IrTiGe (P-6m2) by HSE06 => C13 84.71 GPa, C33 382.9 GPa, C44 63.92 GPa, Voigt-Reuss-Hill Poisson ratio ν<sub>VRH</sub> 0.323, longitudinal sound velocity v<sub>l</sub> (polycrystalline) 5.372 km/s, isotropic aggregate V<sub>S</sub> 2.745 km/s